Simulation summary

According to transition-state theory on ωB97M-V//r2SCAN+rVV10, the etch step CH3Cl(g) → CH3 (on 1 O) + Cl (on 1 Ti) (CH3Cl breaking its C-Cl bond) on pristine TiO$_2$-terminated (001) facet of SrTiO$_3$ in its tetragonal phase (1.21 nm^2 surface supercell) (remark: not checked against measurements) has a log10 of the gas-surface reaction rate per open site in s⁻¹ at 1 Torr and 25 °C, gas phase as the initial state of -14.4, a log10 of the gas-surface reaction rate per open site in s⁻¹ at 1 Torr and 250 °C, gas phase as the initial state of -7.7, a log10 of the gas-surface reaction rate per open site in s⁻¹ at 1 Torr and 600 °C, gas phase as the initial state of -3.9, a log10 k (k in s⁻¹) at 25 °C, starting from the adsorbed state of -14.1, a log10 k (k in s⁻¹) at 250 °C, starting from the adsorbed state of -3.0 and a log10 k (k in s⁻¹) at 600 °C, starting from the adsorbed state of 2.9.
At the transition-state theory on HSE06-D3(BJ)//r2SCAN+rVV10 level, the ligand transfer F* + GeCl4 → Cl* + GeFCl3, which hands Cl to a top Hf atom (originally bonded to 6 F) on HfF$_4$ (100) surface (1.52 nm^2 surface supercell) (remark: r2SCAN+rVV10 missed its lab check on barriers; the products lie above the transition state) shows a log10 of the gas-surface reaction rate per open site in s⁻¹ at 1 Torr and 150 °C, gas phase as the initial state of -1.9, a log10 of the gas-surface reaction rate per open site in s⁻¹ at 1 Torr and 250 °C, gas phase as the initial state of -1.5, a log10 of the gas-surface reaction rate per open site in s⁻¹ at 1 Torr and 350 °C, gas phase as the initial state of -1.2, a log10 k (k in s⁻¹) at 150 °C, starting from the adsorbed state of 3.5, a log10 k (k in s⁻¹) at 250 °C, starting from the adsorbed state of 5.1 and a log10 k (k in s⁻¹) at 350 °C, starting from the adsorbed state of 6.2.